DFT results

tetragonal HfTaV2Ge2 [P4mm]
functional: r²SCAN
absorption of a small sphere in water (400 to 700 nm): 13 μm²/μm³
absorption of a small sphere in water (700 to 1350 nm): 4.7 μm²/μm³

LaMgAgZn [F-43m]
functional: r²SCAN
absorption of a small sphere in water (400 to 700 nm): 21 μm²/μm³
absorption of a small sphere in water (700 to 1350 nm): 4.9 μm²/μm³